DFT results

1. Hg3MgS2Se2 [Cmm2]: PET-OMAD-S (machine-learned potential) bulk elastic modulus 53 GPa
2. PbSnSSe [R-3m], -1% biaxial strain in the (0001) plane: r²SCAN mean atomic volume 26.7 A^3/atom